Computed values

Q: What does PBEsol ΔSCF on r2SCAN+rVV10 geometries give for an F atom (in FN; bonded to N) of reacted NF3 (split into FN (on Ge and Si), F (on Si) and F (on Ge)) on bare Si0.5Ge0.5(100), with buckled dimers (p(2×2)) (coverage 0.82 per nm²) (remark: not checked against measurements; one random arrangement of the alloy; other products may be lower; less sure, as electrons probably drifted into a level that the hole pulls down)?
A: The core-level F 1s binding-energy shift (relative to F bonded to N in gaseous NF3) is -5.31 eV.

Q: What does LAK + Landauer transport give for Sc at the Σ9 (114)[1-10] symmetric tilt grain boundary in bcc Mo (substituting for Mo, 2.37 solute atoms per nm²) (remark: the same calculation in r2SCAN missed its lab check on pure metals' clean boundaries; may not be converged)?
A: The specific resistance added to the clean boundary's is -0.005 fΩ m², the specific resistance is 0.954 fΩ m², the mean electron reflection probability is 53.0 % and the Landauer conductance per area is 0.5560 ×10¹⁵ S/m².

Task: estimate the r2SCAN with HSE06 band edges result for the C interstitial in InAl3As4 in P-43m (alloy with ordered site occupancies) (remark: a charge may not be stable; a lower state may be missing).
Answer: transition level above valence band (-1/-2) 2.12 eV and transition level below conduction band (-1/-2) 0.03 eV

Q: What does RPBE on r2SCAN geometries give for an extra Ta atom in amorphous Ru80P20 (relaxed from the largest voids, mean over sites) (remark: the same calculation in r2SCAN missed its lab check; a learned potential made the glass; other atoms move most in some hops; single hops understate the barrier to diffusion)?
A: The barrier of the easiest single hop is 1.26 eV.